compound & space group & theory & calculated VBM–CBM gap [eV] \\
\hline
HoCo₃B₂ & P6/mmm & MGGAC & 0.0 \\